Simulation summary

- C₁₆H₁₂FeO₂Se (space group P1̄, no. 2), Fe-57 Moessbauer spectrometry: r2SCAN+rVV10 Fe isomer shift δ (vs. α-Fe) -0.01 mm/s, quadrupole splitting ΔE_Q of Fe 1.50 mm/s, EFG V_zz (Fe) 8.76 ×10²¹ V/m², η of the EFG at Fe 0.42
- FeNbP (space group Pnma, no. 62), Fe-57 Moessbauer spectrometry: r2SCAN Fe isomer shift δ (vs. α-Fe) 0.22 mm/s, quadrupole splitting ΔE_Q of Fe 0.39 mm/s, EFG V_zz (Fe) 2.07 ×10²¹ V/m², η of the EFG at Fe 0.96
- full-Heusler AlTaFe₂, Fe-57 Moessbauer spectrometry: r2SCAN Fe isomer shift δ (vs. α-Fe) 0.01 mm/s, quadrupole splitting ΔE_Q of Fe 0.00 mm/s
- FeSe2 (space group Pa-3), 57Fe Mössbauer spectrum: r2SCAN Fe isomer shift δ (vs. α-Fe) 0.43 mm/s, quadrupole splitting ΔE_Q of Fe -0.69 mm/s, EFG V_zz (Fe) -4.12 ×10²¹ V/m², η of the EFG at Fe 0.00
- CuRhFe₂ (space group Cmmm, no. 65), Fe-57 Moessbauer spectrometry: r2SCAN Fe isomer shift δ (vs. α-Fe) 0.11 mm/s, quadrupole splitting ΔE_Q of Fe -0.57 mm/s, EFG V_zz (Fe) -3.20 ×10²¹ V/m², η of the EFG at Fe 0.66, spin moment projected onto the Fe atomic sphere 3.14 μ_B
- Fe₄ThAs₁₂ (space group Im3̄, no. 204), Fe-57 Moessbauer spectrometry: r2SCAN Fe isomer shift δ (vs. α-Fe) 0.22 mm/s, quadrupole splitting ΔE_Q of Fe 0.33 mm/s, EFG V_zz (Fe) 1.99 ×10²¹ V/m², η of the EFG at Fe 0.00
- C₁₀H₈Cl₂Fe (space group C2/c, no. 15), Fe-57 Moessbauer spectrometry: r2SCAN+rVV10 Fe isomer shift δ (vs. α-Fe) 0.40 mm/s, quadrupole splitting ΔE_Q of Fe 1.99 mm/s, EFG V_zz (Fe) 12.0 ×10²¹ V/m², η of the EFG at Fe 0.03
- Fe₂Mg₄LiH₁₃ (space group P6₃/mmc, no. 194), Fe-57 Moessbauer spectrometry: r2SCAN Fe isomer shift δ (vs. α-Fe) -0.07 mm/s, quadrupole splitting ΔE_Q of Fe 0.04 mm/s, EFG V_zz (Fe) 0.25 ×10²¹ V/m², η of the EFG at Fe 0.00
- Ga₂FeTa₃Zr₃ (space group P6̄2m, no. 189), Fe-57 Moessbauer spectrometry: r2SCAN Fe isomer shift δ (vs. α-Fe) -0.60 mm/s, quadrupole splitting ΔE_Q of Fe 1.39 mm/s, EFG V_zz (Fe) 8.34 ×10²¹ V/m², η of the EFG at Fe 0.00
- Li₄FeO₉P₂ (space group C2/m, no. 12), Fe-57 Moessbauer spectrometry: r2SCAN Fe isomer shift δ (vs. α-Fe) 0.10 mm/s, quadrupole splitting ΔE_Q of Fe 0.49 mm/s, EFG V_zz (Fe) 2.65 ×10²¹ V/m², η of the EFG at Fe 0.87, spin moment projected onto the Fe atomic sphere 3.15 μ_B
- TiFeRuSi (space group F-43m), 57Fe Mössbauer spectrum: r2SCAN Fe isomer shift δ (vs. α-Fe) 0.29 mm/s, quadrupole splitting ΔE_Q of Fe 0.00 mm/s
- BaFeNpO5 (space group C2/c), 57Fe Mössbauer spectrum: r2SCAN Fe isomer shift δ (vs. α-Fe) 0.78 mm/s, quadrupole splitting ΔE_Q of Fe -1.73 mm/s, EFG V_zz (Fe) -10.4 ×10²¹ V/m², η of the EFG at Fe 0.00, spin moment projected onto the Fe atomic sphere 3.33 μ_B
- Ac2Fe2Ge2N (space group C2/m), 57Fe Mössbauer spectrum: r2SCAN Fe isomer shift δ (vs. α-Fe) 0.23 mm/s, quadrupole splitting ΔE_Q of Fe 0.31 mm/s, EFG V_zz (Fe) 1.84 ×10²¹ V/m², η of the EFG at Fe 0.21, spin moment projected onto the Fe atomic sphere 2.53 μ_B
- Fe₃Mg₄Ca₄H₂₂ (space group P4̄3m, no. 215), Fe-57 Moessbauer spectrometry: r2SCAN Fe isomer shift δ (vs. α-Fe) -0.01 mm/s, quadrupole splitting ΔE_Q of Fe 0.32 mm/s, EFG V_zz (Fe) 1.90 ×10²¹ V/m², η of the EFG at Fe 0.00
- FeWP₈ (space group P3̄1c, no. 163), Fe-57 Moessbauer spectrometry: r2SCAN Fe isomer shift δ (vs. α-Fe) -0.03 mm/s, quadrupole splitting ΔE_Q of Fe -0.20 mm/s, EFG V_zz (Fe) -1.18 ×10²¹ V/m², η of the EFG at Fe 0.00
- TiNbMnFe (space group F-43m), 57Fe Mössbauer spectrum: r2SCAN Fe isomer shift δ (vs. α-Fe) -0.28 mm/s, quadrupole splitting ΔE_Q of Fe 0.00 mm/s
- C₂₄H₁₆Br₄Cu₂FeN₈ (space group P1̄, no. 2), Fe-57 Moessbauer spectrometry: r2SCAN+rVV10 Fe isomer shift δ (vs. α-Fe) 0.28 mm/s, quadrupole splitting ΔE_Q of Fe 0.68 mm/s, EFG V_zz (Fe) 3.91 ×10²¹ V/m², η of the EFG at Fe 0.54
- VFeBeGa (space group F-43m), 57Fe Mössbauer spectrum: r2SCAN Fe isomer shift δ (vs. α-Fe) -0.05 mm/s, quadrupole splitting ΔE_Q of Fe -0.02 mm/s, EFG V_zz (Fe) -0.13 ×10²¹ V/m², η of the EFG at Fe 0.00
- Sn₂PdFeTa₂ (space group I4̄2d, no. 122), Fe-57 Moessbauer spectrometry: r2SCAN Fe isomer shift δ (vs. α-Fe) -0.11 mm/s, quadrupole splitting ΔE_Q of Fe 0.14 mm/s, EFG V_zz (Fe) 0.82 ×10²¹ V/m², η of the EFG at Fe 0.00
- FeB₂ (space group Pnma, no. 62), Fe-57 Moessbauer spectrometry: r2SCAN Fe isomer shift δ (vs. α-Fe) 0.01 mm/s, quadrupole splitting ΔE_Q of Fe -0.29 mm/s, EFG V_zz (Fe) -1.60 ×10²¹ V/m², η of the EFG at Fe 0.81
- Al₂Co₂Fe₂TiHf (space group P4̄m2, no. 115), Fe-57 Moessbauer spectrometry: r2SCAN Fe isomer shift δ (vs. α-Fe) 0.07 mm/s, quadrupole splitting ΔE_Q of Fe -0.06 mm/s, EFG V_zz (Fe) -0.31 ×10²¹ V/m², η of the EFG at Fe 0.76
- FeMgLi₂F₆ (space group P1, no. 1), Fe-57 Moessbauer spectrometry: r2SCAN Fe isomer shift δ (vs. α-Fe) 1.27 mm/s, quadrupole splitting ΔE_Q of Fe 3.06 mm/s, EFG V_zz (Fe) 18.4 ×10²¹ V/m², η of the EFG at Fe 0.01, spin moment projected onto the Fe atomic sphere 3.42 μ_B
- FeTiGe (space group I4/mmm, no. 139), Fe-57 Moessbauer spectrometry: r2SCAN Fe isomer shift δ (vs. α-Fe) 0.21 mm/s, quadrupole splitting ΔE_Q of Fe -0.45 mm/s, EFG V_zz (Fe) -2.63 ×10²¹ V/m², η of the EFG at Fe 0.47, spin moment projected onto the Fe atomic sphere 2.74 μ_B
- C₁₄H₁₅FeNO₂ (space group P2₁, no. 4), Fe-57 Moessbauer spectrometry: r2SCAN+rVV10 Fe isomer shift δ (vs. α-Fe) 0.40 mm/s, quadrupole splitting ΔE_Q of Fe 1.89 mm/s, EFG V_zz (Fe) 11.3 ×10²¹ V/m², η of the EFG at Fe 0.11
- LiNbFeSi (space group F-43m), 57Fe Mössbauer spectrum: r2SCAN Fe isomer shift δ (vs. α-Fe) -0.08 mm/s, quadrupole splitting ΔE_Q of Fe 0.00 mm/s
- FeTeS (space group Pmn21), 57Fe Mössbauer spectrum: r2SCAN Fe isomer shift δ (vs. α-Fe) 0.41 mm/s, quadrupole splitting ΔE_Q of Fe -0.44 mm/s, EFG V_zz (Fe) -2.61 ×10²¹ V/m², η of the EFG at Fe 0.25
- FeAsP (space group P21/c), 57Fe Mössbauer spectrum: r2SCAN Fe isomer shift δ (vs. α-Fe) 0.14 mm/s, quadrupole splitting ΔE_Q of Fe 1.96 mm/s, EFG V_zz (Fe) 10.3 ×10²¹ V/m², η of the EFG at Fe 0.95
- NiFeTi₂Sb₂ (space group R3m, no. 160), Fe-57 Moessbauer spectrometry: r2SCAN Fe isomer shift δ (vs. α-Fe) 0.02 mm/s, quadrupole splitting ΔE_Q of Fe 0.26 mm/s, EFG V_zz (Fe) 1.54 ×10²¹ V/m², η of the EFG at Fe 0.00
- FeMnTaTi (space group F4̄3m, no. 216), Fe-57 Moessbauer spectrometry: r2SCAN Fe isomer shift δ (vs. α-Fe) -0.26 mm/s, quadrupole splitting ΔE_Q of Fe 0.00 mm/s
- KFeP (space group P4/nmm), 57Fe Mössbauer spectrum: r2SCAN+rVV10 Fe isomer shift δ (vs. α-Fe) 0.24 mm/s, quadrupole splitting ΔE_Q of Fe 0.53 mm/s, EFG V_zz (Fe) 3.16 ×10²¹ V/m², η of the EFG at Fe 0.08, spin moment projected onto the Fe atomic sphere 2.59 μ_B
- Fr₂ZnFeC₆N₆ (space group Fm3̄m, no. 225), Fe-57 Moessbauer spectrometry: r2SCAN Fe isomer shift δ (vs. α-Fe) -0.17 mm/s, quadrupole splitting ΔE_Q of Fe 0.00 mm/s
- C₁₈H₁₀FeN₄ (space group P1̄, no. 2), Fe-57 Moessbauer spectrometry: r2SCAN+rVV10 Fe isomer shift δ (vs. α-Fe) 0.39 mm/s, quadrupole splitting ΔE_Q of Fe 1.64 mm/s, EFG V_zz (Fe) 9.39 ×10²¹ V/m², η of the EFG at Fe 0.54